chalcopyrite GaInAs2 by PBEsol+D3(BJ) (remark: doubtful: it includes the strain energy of another functional's geometry) -> heat of formation -0.19 eV per atom
Pt4Rh4Ru, (100)-oriented film, ≈8-Å-thick layer, indices in the ordered crystal's lattice basis by vdW-DF3-opt1 -> density of states within about 0.2 eV of the Fermi energy 1.530 states/eV per atom
Cd3MgS3Te (Cm, #8), Bi_{Te} (next to 3 Cd and 1 Mg), 1 in every 4 substituted by r²SCAN -> theoretical E_LUMO − E_HOMO 0.000 eV
W2Mo9 (C2/m), (100) surface, 9.6 Å film by r²SCAN -> mean nearest-neighbour (NN) spacing 2.653 Å, slab thickness between the outermost nuclei 8.820 Å, minimum nearest-neighbour distance 2.535 Å
In2Pd3As (Cmc2_1, #36) by PBEsol -> atomic volume 18.4 A^3/atom
ZnHg5S3Se3 (P3m1, #156), P_{S} (site 3 of 3), 1 in every 9 substituted by HSE06 -> theoretical largest spacing between adjacent energy levels near the Fermi level 0.333 eV, theoretical E_LUMO − E_HOMO 0.000 eV
InSbGeTe4, Ni_{In} in a sheet, 1 in every 4 substituted by r²SCAN (remark: doubtful) -> cell spin magnetic moment 1 μ_B
CaAsN (P2_1/m, #11), neutral V_{N}, 48-atom host supercell, chemical potentials taken from the elemental phases by SG4 -> defect formation energy 0.52 eV
TiPtNiZn (I-4m2), neutral Pt vacancy, 32-atom cell, from the pure elements by r²SCAN -> defect formation energy 3.05 eV
HgAg2GeS2Se2 (C2, #5), Al_{Hg}, 1 in every 4 substituted by r²SCAN -> cell length a 13.29 Å, unit-cell edge length b 5.683 Å, c 5.713 Å, average distance from the dopant site to its 4 nearest neighbors 2.370 Å, relative variation of the volume per atom -0.864 %
Ag2GeTe3 (Imm2), (010) surface, 13.1 Å film by MS0 -> work function 4.90 eV
NbTaCl6Br2 (C2, #5) by OFR2 -> m_e* 2.85 m_0
ZnTl2SiTe4 (I-42m, #121), (100) surface plane, 8.3 Å thick film by LDA -> electron affinity (EA) 4.82 eV
SnAu2Mg (Fm-3m, #225) by PBEsol -> softest optical mode frequency at q = 0 (negative if unstable) 61.93 cm^-1
CdSbSe2I (C2/m), (100) surface, 13.5 Å film by HSE06 -> theoretical E_g (direct) 1.280 eV
AlCuPtIr (F-43m, #216), Au_{Pt}, 1 in every 8 substituted by HSE06 (remark: doubtful: it includes the strain energy of another functional's geometry) -> substitution energy E_sub 1.11 eV
V4Cr3Mo2 (Cm) by vdW-DF2 -> density of states within about 0.4 eV of the Fermi energy 0.885 states/eV per atom, formation energy referenced to the C2/m phases of V4Mo5 and V4Cr5 26.65 meV per atom
Ca5Mg (P-6m2), (11-20) surface, 5.7 Å film by AM05 -> theoretical bandgap 0.00 eV
CaBSi (P-6m2, #187), (11-20) surface plane, 8.8 Å thick film by HSE06 (remark: doubtful) -> work function 3.48 eV
Ti3W (Cmcm), (001) surface, 6.6 Å film by r²SCAN -> work function 4.45 eV
CdSrRb2As2 (P-4m2, #115), neutral Cd_{Sr}, 24-atom host supercell, chemical potentials taken from the elemental phases by LAK (remark: doubtful: it includes the strain energy of another functional's geometry) -> defect formation energy 1.39 eV
YbNi, (010)-oriented film, approximately 10 Å thick by r²SCAN (remark: 4f levels left out) -> theoretical bandgap 0.00 eV
HgCdGeSiP4 (I-4, #82) by PBEsol -> atomic volume 21.5 A^3/atom
Sn2NiCu3Ag2 (Pm, #6), neutral V_{Ni}, 32-atom host supercell, chemical potentials taken from the elemental phases by PET-OMat-S (machine-learned potential) -> defect formation energy 0.36 eV